## Ca3FeN3 (Cmcm), (001) surface, 12.4 Å film
MS1 results
magnetization M: 0.43 μ_B/atom

## CuSeO4 (#2)
r2SCAN meta-GGA results
calculated maximum gap around the Fermi energy: 1.440 eV
calculated E_LUMO − E_HOMO: 1.440 eV

## ScTaO4 (#10), neutral V_Sc center, 24-atom cell
r2SCAN+rVV10 results
net spin magnetization integrated over the cell: 3 μB
largest local magnetic moment (spin contribution): 0.401 μB

## Fe4Co8In3Ga (#221)
OFR2 results
remark: doubtful: it includes the strain energy of another functional's geometry
enthalpy of formation: -0.04 eV/atom

## Ba2LuScAu2Te6 (#12)
SevenNet-l3i5 (machine-learned potential) results
mean atomic volume: 31.9 A^3/atom

## ScBiTe3 (R3m), sheet, 1 layer
SOGGA results
remark: doubtful
ionization energy: 5.77 eV

## LiVSe2 (R3m)
HSE06 hybrid DFT results
enthalpy of formation: -1.03 eV/atom

## Be2CdZn2Se5 (#160), neutral V_Cd center, 40-atom cell, from the pure elements
PET-OMat-S (machine-learned potential) results
E_form: 1.81 eV